DFT results

Q: What does harmonic transition-state theory on RPBE//rev-vdW-DF2 give for the reaction BH3* + Cl* → BH2* + HCl* on Ir(111) precovered with 7.8 Cl per nm² (A = 1.03 nm²) (remark: the layer rearranges into a higher form than its reference, and a lower one may exist; an adsorbed state may be short-lived; the search may have missed a lower arrangement of the layer; further bonds break past the saddle)?
A: The log10 of the reverse rate constant in s⁻¹ at 300 °C, per site at unit coverages is 0.6.

Task: estimate the harmonic transition-state theory on rev-vdW-DF2 result for the reaction Ru(Me-amd)(CO)* → Ru(CO)* + Me-amd* on Ru(10-15) precovered with 11.8 O per nm² (1.35 nm² cell, Me-amd: N,N'-dimethylacetamidinate) (remark: this method missed its lab check on clean surfaces' barriers; the layer rearranges into a higher form than its reference, and a lower one may exist; the saddle has no imaginary mode on a rigid slab; the search may have missed a lower arrangement of the layer; DFT didn't follow the whole path).
Answer: log10 of the reverse rate constant in s⁻¹ at 300 °C, per site at unit coverages -12.0